Computed values

According to harmonic transition-state theory on RPBE//rev-vdW-DF2, cleavage of hydrogen from surface-bound CH₃, with CH₂ and H both staying adsorbed, on TaSi₂(101̄2) terminated by silicon (remark: the surface itself rearranges) has a log10 of the reverse rate constant in s⁻¹ at 300 °C, per site at unit coverages of 9.2. According to harmonic transition-state theory on r2SCAN+rVV10//rev-vdW-DF2, the reaction BCl3* → BCl2* + Cl* on Mo(321) precovered with 23.4 B per nm² (1.11 nm² cell) (remark: the same calculation in rev-vdW-DF2 missed its lab check on clean surfaces' barriers; the surface itself rearranges; the layer rearranges into a lower form than its reference; the layer has a lower arrangement that the search missed; the saddle has no imaginary mode on a rigid slab; counts from the reactant's rearranged layer) has a log10 of the reverse rate constant in s⁻¹ at 300 °C, per site at unit coverages of 9.7. According to harmonic transition-state theory on RPBE//rev-vdW-DF2, the reaction Al(Me-amd)(CH3)2* → Al(Me-amd)(CH3)* + CH3* on Ni(111) (Me-amd: N,N'-dimethylacetamidinate) has a log10 of the reverse rate constant in s⁻¹ at 300 °C, per site at unit coverages of 9.6 and a base-10 logarithm of the reactive sticking coefficient at 300 °C of -14.0. At the harmonic transition-state theory on optB88-vdW//rev-vdW-DF2 level, cleavage of iodine from surface-bound SiI₂OCH₃, with SiIOCH₃ and I both staying adsorbed, on NbSi₂(101̄2) terminated by silicon (remark: the same calculation in rev-vdW-DF2 missed its lab check on barriers; the surface itself rearranges) shows a log10 of the reverse rate constant in s⁻¹ at 300 °C, per site at unit coverages of 8.3. At the harmonic transition-state theory on optB88-vdW//rev-vdW-DF2 level, the reaction Al(CH2CHCH2)(C2H5)* → Al(C2H5)* + CH2CHCH2* on Al/Rh-terminated RhAl(110) (remark: the same calculation in rev-vdW-DF2 missed its lab check on barriers) shows a log10 of the reverse rate constant in s⁻¹ at 300 °C, per site at unit coverages of 7.5. According to harmonic transition-state theory on r2SCAN+rVV10//rev-vdW-DF2, the reaction Cu(dmap)2* → Cu(CH3N(CH3)CH2C(CH3)O)(dmap)* + H* on Al-terminated θ-CuAl2(001) (dmap: 1-dimethylamino-2-propoxide) (remark: the same calculation in rev-vdW-DF2 missed its lab check on barriers; a bond is so stretched that an adsorbate may be little more than its pieces; the barrier may be too low, as DFT didn't follow the whole path) has a log10 of the reverse rate constant in s⁻¹ at 300 °C, per site at unit coverages of 2.6. According to harmonic transition-state theory on RPBE//rev-vdW-DF2, the decomposition of chemisorbed or physisorbed Si₂Cl₆ to surface-bound SiCl₂SiCl₃ and Cl on Ni/Si-terminated NiSi(111) has a log10 of the reverse rate constant in s⁻¹ at 300 °C, per site at unit coverages of -6.5 and a base-10 logarithm of the reactive sticking coefficient at 300 °C of -16.1. At the harmonic transition-state theory on optB88-vdW//rev-vdW-DF2 level, the decomposition of chemisorbed or physisorbed SiH₃I to surface-bound SiH₃ and I on Si/Ti-terminated Ti₅Si₃(0001) (remark: the same calculation in rev-vdW-DF2 missed its lab check on barriers; the program warned about an electronic state; it probably has a faster way to split) shows a log10 of the reverse rate constant in s⁻¹ at 300 °C, per site at unit coverages of -4.3 and a base-10 logarithm of the reactive sticking coefficient at 300 °C of 0.0. At the harmonic transition-state theory on RPBE//rev-vdW-DF2 level, Rh(CH₂CHCH₂)₃* dissociation to Rh(CH₂CHCH₂)₂(CH₂CHCH)* + H* at the (111) surface of rhodium (remark: it probably has a faster way to split) shows a log10 of the reverse rate constant in s⁻¹ at 300 °C, per site at unit coverages of -3.5 and a base-10 logarithm of the reactive sticking coefficient at 300 °C of -12.3. According to harmonic transition-state theory on rev-vdW-DF2, Mo(OH)Cl₄_ads → MoOCl₄_ads + H_ads on silicon-terminated tetragonal MoSi₂(112) (remark: this method missed its lab check on barriers; the surface itself rearranges) has a log10 of the reverse rate constant in s⁻¹ at 300 °C, per site at unit coverages of 2.7. According to harmonic transition-state theory on r2SCAN+rVV10//rev-vdW-DF2, cleavage of hydrogen from surface-bound Ta(C₂H₅)I₄, with Ta(C₂H₄)I₄ and H both staying adsorbed, on Al₃Ta(110) terminated by aluminum (remark: the same calculation in rev-vdW-DF2 missed its lab check on barriers; a lower minimum than the products' lies just after the saddle) has a log10 of the reverse rate constant in s⁻¹ at 300 °C, per site at unit coverages of 5.8. At the harmonic transition-state theory on optB88-vdW//rev-vdW-DF2 level, the decomposition of chemisorbed or physisorbed AlClI₃ to surface-bound AlI₃ and Cl on Al/Ir-terminated IrAl(110) (remark: the same calculation in rev-vdW-DF2 missed its lab check on barriers; the path may rise further; the barrier may be far too high, as the path may not begin at the reactant's lowest pose; only an estimate, as no saddle converged) shows a log10 of the reverse rate constant in s⁻¹ at 300 °C, per site at unit coverages of 1.9. At the harmonic transition-state theory on rev-vdW-DF2 level, the reaction HI* + F* → HF* + I* on Ru(0001) (remark: this method missed its lab check on barriers) shows a log10 of the reverse rate constant in s⁻¹ at 300 °C, per site at unit coverages of -0.7. According to harmonic transition-state theory on r2SCAN+rVV10//rev-vdW-DF2, the reaction Mo((CH3)3CNH)((CH3)3CN)(NH)* + H* → Mo((CH3)3CN)(NH)* + (CH3)3CNH2* on Mo/N-terminated β-Mo2N(001) (remark: the same calculation in rev-vdW-DF2 missed its lab check on barriers; the program warned about an electronic state) has a log10 of the reverse rate constant in s⁻¹ at 300 °C, per site at unit coverages of -1.2. At the harmonic transition-state theory on optB88-vdW//rev-vdW-DF2 level, the reaction Ti(C6H6)2* → Ti(C6H6)* + C6H6* on Si-terminated C54-TiSi2(111) precovered with 17.6 Si per nm² (1.82 nm² cell) (remark: the same calculation in rev-vdW-DF2 missed its lab check on clean surfaces' barriers; the surface itself rearranges; the layer rearranges into a lower form than its reference; an adsorbed state may be short-lived; the layer is metastable; DFT didn't follow the whole path) shows a log10 of the reverse rate constant in s⁻¹ at 300 °C, per site at unit coverages of -7.4. According to harmonic transition-state theory on RPBE//rev-vdW-DF2, AlI₃* + NiCl₂* -> AlClI₃* + NiCl* on Al/Ni-terminated NiAl (110) (remark: an adsorbate has partly split; close to its periodic image, so may depend on the cell's size; only an estimate, as no saddle converged; further bonds break past the saddle) has a log10 of the reverse rate constant in s⁻¹ at 300 °C, per site at unit coverages of 4.2. According to harmonic transition-state theory on optB88-vdW//rev-vdW-DF2, MoOCl₄* + SiH₃* → MoOCl₃* + SiH₃Cl* on Mo₅Si₃(110) (Si termination) (remark: the same calculation in rev-vdW-DF2 missed its lab check on barriers; a bond is so stretched that an adsorbate may be little more than its pieces; further bonds break past the saddle) has a log10 of the reverse rate constant in s⁻¹ at 300 °C, per site at unit coverages of -3.4. At the harmonic transition-state theory on RPBE//rev-vdW-DF2 level, SiF(CH₃)₃* dissociation to Si(CH₃)₃* + F* at the (111) surface of iridium shows a log10 of the reverse rate constant in s⁻¹ at 300 °C, per site at unit coverages of 7.8 and a base-10 logarithm of the reactive sticking coefficient at 300 °C of -21.0. According to harmonic transition-state theory on r2SCAN+rVV10//rev-vdW-DF2, the reaction Al(C2H5)3* + Ti(CH3)Cl3* → Al(C2H5)3Cl* + Ti(CH3)Cl2* on Al-terminated γ-TiAl(110) (remark: the same calculation in rev-vdW-DF2 missed its lab check on barriers; the energy of spin polarization is rev-vdW-DF2's; the saddle is only one stage's, and another may be higher; DFT didn't follow the whole path; the slab's lower magnetic state isn't used) has a log10 of the reverse rate constant in s⁻¹ at 300 °C, per site at unit coverages of 10.4. At the harmonic transition-state theory on optB88-vdW//rev-vdW-DF2 level, the reaction AlH(acac)* → Al(acac)* + H* on Co(0001) (acac: acetylacetonate) (remark: the same calculation in rev-vdW-DF2 missed its lab check on barriers) shows a log10 of the reverse rate constant in s⁻¹ at 300 °C, per site at unit coverages of 12.3. At the harmonic transition-state theory on r2SCAN+rVV10//rev-vdW-DF2 level, CHNH₂_ads → CHNH_ads + H_ads on silicon-terminated tetragonal WSi₂(112) (remark: the same calculation in rev-vdW-DF2 missed its lab check on barriers) shows a log10 of the reverse rate constant in s⁻¹ at 300 °C, per site at unit coverages of 2.3. According to harmonic transition-state theory on r2SCAN+rVV10//rev-vdW-DF2, the reaction Co(CO)(NO)* → Co(NO)* + CO* on Co/Si-terminated CoSi(100) precovered with 15.4 Si per nm² (1.17 nm² cell) (remark: the same calculation in rev-vdW-DF2 missed its lab check on clean surfaces' barriers; the surface itself rearranges; the slab's lower magnetic state isn't used) has a log10 of the reverse rate constant in s⁻¹ at 300 °C, per site at unit coverages of 4.1. At the harmonic transition-state theory on optB88-vdW//rev-vdW-DF2 level, the reaction SiI₄(a) → SiI₃(a) + I(a) on IrSi(011), Si termination, b < a < c axis convention (remark: the same calculation in rev-vdW-DF2 missed its lab check on barriers; it probably has a faster way to split; an earlier saddle may be higher; a reactant or product has no intact minimum) shows a log10 of the reverse rate constant in s⁻¹ at 300 °C, per site at unit coverages of 0.3. At the harmonic transition-state theory on r2SCAN+rVV10//rev-vdW-DF2 level, NO* → N* + O* on the Si-terminated PtSi(011) surface (b < a < c setting) (remark: the same calculation in rev-vdW-DF2 missed its lab check on barriers; the surface itself rearranges) shows a log10 of the reverse rate constant in s⁻¹ at 300 °C, per site at unit coverages of -7.7.